According to transition-state theory on rev-vdW-DF2//r²SCAN+rVV10, the reaction Ru(tmm)(CO)3 → Ru(CO)3* + tmm* (Ru(tmm)(CO)3 = tricarbonyl(trimethylenemethane)ruthenium) at a full inhibitor layer of aniline (bound by aniline → C6H6N* + ½ H2; 3.7 per nm²) on bare Cu(110) (1.08 nm² cell, gas at 10 Pa) (remark: not checked against measurements; a surface atom is drawn up, over an unknown barrier; from a constrained structure, not a true saddle; with estimated vibrations) has a base-10 logarithm of the unimolecular rate constant from the adsorbed state in s⁻¹ at 250 °C of -28.9.

According to r²SCAN+rVV10, the reaction [C4H9S]* + Ru(acac)2(CO)2 → [C4H9S]Ru(acac)2(CO)* + CO (Ru(acac)2(CO)2 = bis(acetylacetonato)dicarbonylruthenium) at a full inhibitor layer of butanethiol (bound by BuSH → C4H9S* + ½ H2; 5.7 per nm²), less one molecule per cell, on bare ruthenium(0001) (1.57 nm² cell) (remark: not checked against measurements; from a constrained structure, not a true saddle) has a TS energy relative to separated reactants of 4.01 eV and a ΔE‡ (from the adsorbed state) of 4.78 eV.

At the rev-vdW-DF2//r²SCAN+rVV10 level, H2O adsorbed on a full inhibitor layer of 1-hexyne (bound by BuCCH → C6H9* + ½ H2; 5.4 per nm²) on bare W(110) (1.48 nm² cell) (remark: r2SCAN+rVV10 missed its lab check on layers' densities and losses) shows an E_ads of the molecule (negative = bound) of -0.33 eV.

At the transition-state theory on r²SCAN+rVV10 level, the reaction RuCp2 → Ru(C5H5)* + C5H5* (opening one of the surface's Si-O bonds; RuCp2 = bis(cyclopentadienyl)ruthenium) on α-cristobalite SiO₂(101) slab terminated with chlorine at 4.9 atoms/nm² (1.63 nm² cell, gas at 10 Pa) (remark: this method missed its lab check on sticking probabilities; other bonds change too; the product can fall back, so it assumes a further step that takes 1 s; with estimated vibrations) shows a log₁₀ of the net reaction rate per surface site (s⁻¹) at 150 °C, side reactions ignored of -76.4, a log₁₀ of the net reaction rate per surface site (s⁻¹) at 250 °C, side reactions ignored of -64.2, a log₁₀ of the net reaction rate per surface site (s⁻¹) at 350 °C, side reactions ignored of -55.8 and a log₁₀ of the net reaction rate per surface site (s⁻¹) at 450 °C, side reactions ignored of -49.8.

At the r²SCAN+rVV10 level, the reaction O-[C3H9Si]* + MoO2Cl2 → O-MoOCl2(O[C3H9Si])* at a full inhibitor layer of (dimethylamino)trimethylsilane (bound by SiMe3(NMe2) + H* → SiC3H9* + C2H7N; 3.1 per nm²), less one molecule per cell, on m-HfO₂(-111) with surface hydroxyls present as bridging OH (2.3 nm⁻²) and terminal OH (2.3 nm⁻²) (1.31 nm² cell) (remark: the reference layer relaxed to a lower form) shows a transition-state Bader charge of the reacting Si atom of 3.00 e and a transition-state Bader charge of the reacting Mo atom of 2.66 e.

At the transition-state theory on r²SCAN+rVV10 level, the reaction TiBr4 → TiBr3* + Br* at a full inhibitor layer of butanethiol (bound by BuSH → C4H9S* + ½ H2; 5.6 per nm²), less one molecule per cell, on bare TiN(100) surface (1.78 nm² cell, gas at 10 Pa) (remark: not checked against measurements; an unconfirmed saddle; the inhibitors move aside, over an unknown barrier; the reference layer relaxed to a lower form; with estimated vibrations) shows an Arrhenius activation energy of the reaction from the adsorbed state at 400 °C of 0.89 eV, a log10(A / s⁻¹) for the reaction from the adsorbed state at 400 °C of 12.0, a base-10 logarithm of the unimolecular rate constant from the adsorbed state in s⁻¹ at 400 °C of 5.4 and a log10 of the forward rate per site in s⁻¹ at 400 °C, ignoring the reverse reaction of -4.8.

According to transition-state theory on rev-vdW-DF2//r²SCAN+rVV10, the reaction Mo(C6H6)2 → C12H11Mo* + H* (by C-H scission, and then H2O leaves to the gas, taking the surface's OH with it) on OH-terminated a-MoO₃ (4.1 OH/nm²) as a model for molybdenum native oxide (1.46 nm² cell, gas at 10 Pa) (remark: this method missed its lab check on sticking probabilities; a higher saddle may lie on the way; a lower path may exist; a structure isn't fully relaxed; its electronic state is in doubt; one patch of a glass that a learned potential made; other bonds change too; the path was followed in a higher electronic state) has an Arrhenius activation energy of the reaction from the adsorbed state at 250 °C of 1.21 eV, a base-10 logarithm of the unimolecular rate constant from the adsorbed state in s⁻¹ at 250 °C of 3.8, a log10 kr (reverse reaction, kr in s⁻¹) at 250 °C of 9.9 and a log10 of the probability of reaction per gas-surface collision at 250 °C of 0.0.